| Crystal | Symmetry | System | Theory | Remark | Result |
|---|---|---|---|---|---|
| alpha-aluminum(III) oxide | R-3c, no. 167 | Mo substituting for Al (MoAl), charge +2, spin 1/2, about C1 symmetry, nucleus: Al with 6 O at 1.80 to 2.06 Å, 2.89 Å from the atom with the most spin | DD-PBE0 on HSE06 geometries | the isotropic part lacks core polarization | ²⁷Al isotropic hyperfine coupling constant 18.9 MHz; b(²⁷Al) = (A∥ − A_iso)/2 1.28 MHz |
| gas-phase abstraction Pt(CH3)2(cod) + Br → Pt(cyclo[CH2CH2CHCHCH2CHCHCH])(CH3)2 + HBr | - | cod: 1,5-cyclooctadiene | ωB97X-D3(BJ) | - | partial atomic charge (Hirshfeld) on Pt in product 1 0.35 e; newly formed Br–H bond distance in product 2 1.42 Å; Mayer bond order of the new Br-H bond in the second product 0.99; Hirshfeld partial charge q(Br) in the second product -0.10 e |
| product complex of the gas-phase ligand exchange Sb(N(CH3)2)3 + Zn(C2H5)2 → Sb(N(CH3)2)2(C2H5) + Zn(N(CH3)2)(C2H5) | - | in the singlet electronic state | ωB97X-D3(BJ) | - | entropy change from the isolated reactants at 298 K and 1 bar -196.5 J/(mol K); d(N–Zn) of the additional bond between the reactants 2.12 Å; Mayer bond order of the extra nitrogen–zinc bond connecting the two reactant fragments 0.33; q_Hirshfeld (first reactant fragment) -0.12 e |
| WOCl4* → WCl4* + O* on H-precovered, Si-terminated tetragonal WSi2(112) (7.2 H/nm²) | - | periodic surface cell of 1.24 square nanometres | harmonic transition-state theory on rev-vdW-DF2 | this method missed its lab check on clean surfaces' barriers; the layer rearranges into a higher form than its reference, and a lower one may exist; any barrier to entering the layer is left out; DFT didn't follow the whole path; may be too fast, as any rise to the separated fragments isn't counted | log10 of the probability of reaction per impinging gas molecule at 300 °C, provided the layer does not block it -3.9 |